Crystal & Space group & Case & Method & Remark & Theoretical band gap of the perfect crystal [eV] \\
\hline
cubic BAs & F$\bar{4}$3m, No. 216 & four-layer ABAB-stacked (hexagonal) inclusion on (111), both boundaries taken together, periodic images 53 Å apart & r2SCAN & not checked against measurements & 1.375 \\
cubic InP & F$\bar{4}$3m, No. 216 & coherent (111) twin boundary, rotational twin, under 2% in-plane biaxial compression, one boundary per 34 Å & HSE06 on r2SCAN geometries & not checked against measurements & 1.414 \\